DFT results

reactant complex of the gas-phase reaction MoCp2 + Si(OH)(OSiH3)3 → MoH(OSi(OSiH3)3)Cp2, triplet; second reactant: a molecular model of a lone silanol; surface modeled: silica by PBE0-D3(BJ)//ωB97X-D3(BJ) (remark: not checked against measurements) → H(298 K) − ΣH(free reactants, 298 K) -45.7 kJ mol⁻¹
the reactant complex of the gas-phase abstraction Co(Me-amd)2 + OH → Co(CH3NC(CH2)NCH3)(Me-amd) + H2O, quintet; Me-amd: N,N'-dimethylacetamidinate by PW6B95-D3(BJ)//ωB97X-D3(BJ) (remark: not checked against measurements) → H(298 K) − ΣH(free reactants, 298 K) -165.2 kJ mol⁻¹
entrance-channel complex of the gas-phase YCl3 + AlH(CH3)2 → YHCl2 + Al(CH3)2Cl exchange reaction, singlet spin state by r2SCAN-D4//ωB97X-D3(BJ) (remark: not checked against measurements) → H(298 K) − ΣH(free reactants, 298 K) -140.1 kJ mol⁻¹
the reactant complex of the gas-phase protolysis MoOCl2F2 + HF → MoOClF3 + HCl, singlet by ωB97M-V//ωB97X-D3(BJ) (remark: not checked against measurements) → H(298 K) − ΣH(free reactants, 298 K) -30.3 kJ mol⁻¹
the product complex of the gas-phase protolysis TaCp(CO)4 + CH3OH → Ta(CH3O)(CO)4 + CpH, singlet by PBE0-D3(BJ)//ωB97X-D3(BJ) (remark: not checked against measurements) → H(298 K) − ΣH(free reactants, 298 K) 84.8 kJ mol⁻¹
intermediate of the gas-phase ligand exchange Ir(acac)(CO)2 + GeH4 → IrH(CO)2 + GeH3OC(CH3)(CHC(CH3)(O)), singlet, whose only reacting bonds are the old Ir-O and the new Ir-H, off the path; acac: acetylacetonate by ωB97M-V//ωB97X-D3(BJ) (remark: not checked against measurements) → H(298 K) − ΣH(free reactants, 298 K) -38.8 kJ mol⁻¹
the product complex of the gas-phase ligand exchange WH3(O)Cl + SiH4 → WH4(O) + SiH3Cl, singlet by PW6B95-D3(BJ)//ωB97X-D3(BJ) (ωB97X-V for some structures) (remark: not checked against measurements) → H(298 K) − ΣH(free reactants, 298 K) 12.9 kJ mol⁻¹
post-reactive complex for PtF6 + In(CH3)3 → Pt(CH3)F5 + In(CH3)2F (ligand exchange, gas phase), triplet multiplicity by PBE0-D3(BJ)//ωB97X-D3(BJ) (remark: not checked against measurements; strong spin-orbit coupling is left out) → H(298 K) − ΣH(free reactants, 298 K) -508.5 kJ mol⁻¹
intermediate species in the vapor-phase oxidative addition Mo(CH2CHCHCH2)2 + H2 → MoH2(CH2CHCHCH2)2, triplet electronic state, with both the bonds the reaction breaks and those it forms by ωB97M-V//ωB97X-D3(BJ) (remark: not checked against measurements) → H(298 K) − ΣH(free reactants, 298 K) -12.2 kJ mol⁻¹
reactant complex of the gas-phase ligand exchange Mo(CH2CHCH2)Cp(CO)2 + AlI3 → MoCpI(CO)2 + Al(CH2CHCH2)I2, singlet spin state by r2SCAN-D4//ωB97X-D3(BJ) (remark: not checked against measurements) → H(298 K) − ΣH(free reactants, 298 K) -89.3 kJ mol⁻¹
entrance-channel complex of the gas-phase TaF5 + Ga(CH3)3 → Ta(CH3)F4 + Ga(CH3)2F exchange reaction, singlet spin state by PBE0-D3(BJ)//ωB97X-D3(BJ) (remark: not checked against measurements) → H(298 K) − ΣH(free reactants, 298 K) -26.3 kJ mol⁻¹
the reactant complex of the gas-phase abstraction Hf(N(CH3)2)4 + CH3 → Hf(CH3NCH2)(N(CH3)2)3 + CH4, doublet by PW6B95-D3(BJ)//ωB97X-D3(BJ) (remark: not checked against measurements) → H(298 K) − ΣH(free reactants, 298 K) -11.7 kJ mol⁻¹
reactant complex of the gas-phase silylation Cu(acac)2 + SiH2Cl2 → Cu(SiHCl2)(acac) + Hacac, doublet; Hacac: acetylacetone (enol), acac: acetylacetonate by r2SCAN-D4//ωB97X-D3(BJ) (remark: not checked against measurements) → H(298 K) − ΣH(free reactants, 298 K) -23.7 kJ mol⁻¹
complex of MoO2F with SiCl3F produced in the gas-phase abstraction reaction between MoO2F2 and SiCl3, S = 1/2 by PW6B95-D3(BJ)//ωB97X-D3(BJ) (remark: not checked against measurements) → H(298 K) − ΣH(free reactants, 298 K) -105.5 kJ mol⁻¹
intermediate of the gas-phase oxidative addition Ru(Me-amd)2(CO) + HI → RuH(Me-amd)2I(CO), singlet, with both the old and the new bonds; Me-amd: N,N'-dimethylacetamidinate by PW6B95-D3(BJ)//ωB97X-D3(BJ) (remark: not checked against measurements) → H(298 K) − ΣH(free reactants, 298 K) -78.7 kJ mol⁻¹
pre-reactive complex for the silylation reaction MoI4 + Si2H6 → Mo(SiH3)I3 + SiH3I in the gas phase, triplet multiplicity by r2SCAN-D4//ωB97X-D3(BJ) (remark: not checked against measurements) → H(298 K) − ΣH(free reactants, 298 K) -3.9 kJ mol⁻¹
gas-phase intermediate of the ligand exchange VCl4 + Al(N(CH3)2)3 → V(N(CH3)2)Cl3 + Al(N(CH3)2)2Cl, doublet, with both the old and the new bonds, off the path by r2SCAN-D4//ωB97X-D3(BJ) (remark: not checked against measurements) → H(298 K) − ΣH(free reactants, 298 K) -136.8 kJ mol⁻¹
an intermediate of the gas-phase ligand exchange Ir(acac)(cod) + AlI3 → Ir(cod)I + Al(acac)I2, singlet, with both the old and the new bonds; acac: acetylacetonate, cod: 1,5-cyclooctadiene by r2SCAN-D4//ωB97X-D3(BJ) (remark: not checked against measurements) → H(298 K) − ΣH(free reactants, 298 K) -126.1 kJ mol⁻¹
the product complex of the gas-phase ligand exchange Hf(N(CH3)2)3Cp + Si2H6 → HfH(N(CH3)2)2Cp + CH3N(CH3)SiH2SiH3, singlet by ωB97M-V//ωB97X-D3(BJ) (remark: not checked against measurements) → H(298 K) − ΣH(free reactants, 298 K) 2.8 kJ mol⁻¹
pre-reaction complex for the gas-phase abstraction reaction MoBr4 + SiCl3 → MoBr3 + SiBrCl3, spin multiplicity 4 by PW6B95-D3(BJ)//ωB97X-D3(BJ) (remark: not checked against measurements) → H(298 K) − ΣH(free reactants, 298 K) -61.4 kJ mol⁻¹
post-reactive complex for Ti(CH3)3I + Al(CH3)3 → Ti(CH3)4 + Al(CH3)2I (ligand exchange, gas phase), singlet spin state by PBE0-D3(BJ)//ωB97X-D3(BJ) (remark: not checked against measurements) → H(298 K) − ΣH(free reactants, 298 K) -30.8 kJ mol⁻¹
reactant-side complex (gas-phase protolysis, Nb(CH3O)5 + HCOOH → Nb(CH3O)4(HCOO) + CH3OH), singlet spin state by ωB97M-V//ωB97X-D3(BJ) (remark: not checked against measurements) → H(298 K) − ΣH(free reactants, 298 K) -38.0 kJ mol⁻¹
reactant complex of the gas-phase protolysis Pt(CH3)2(cod) + (CH3)2NNH2 → Pt(CH3N(CH3)NH)(CH3)(cod) + CH4, singlet; cod: 1,5-cyclooctadiene by PW6B95-D3(BJ)//ωB97X-D3(BJ) (remark: not checked against measurements) → H(298 K) − ΣH(free reactants, 298 K) -28.6 kJ mol⁻¹
post-reactive complex for InH(CH3)2 + BH3 → InH2(CH3) + BH2CH3 (ligand exchange, gas phase), singlet spin state by r2SCAN-D4//ωB97X-D3(BJ) (remark: not checked against measurements) → H(298 K) − ΣH(free reactants, 298 K) -157.9 kJ mol⁻¹